DFT results

crystal	symmetry	case	theory	result
(101)-oriented Nb₈Ru surface	No. 139	film thickness 6.1 Å	r2SCAN	mean nearest-neighbour distance 2.622 Å; slab thickness d between the centres of the outermost atoms 4.897 Å; shortest interatomic distance d_min 2.515 Å
HfSe₆TaTi	No. 8	sheet, 2 layers thick	r²SCAN+D3(BJ)	DOS near E_F (about ±0.2 eV) 0.391 states/eV per atom